With PBE+D3(BJ), we obtain for a two-dimensional crystal of HfSSe in Cm (1 layer thick) a cleavage energy Ecl of 0.40 J/m².

With HSE06@PBE, we obtain for Na2HCl in C2/m (biaxial ε∥ = +0.5% in (10-10) ∥ {211}_cubic) a computed largest spacing between adjacent energy levels near the Fermi level of 4.985 eV and a computed ε(lowest unoccupied) − ε(highest occupied) of 4.985 eV.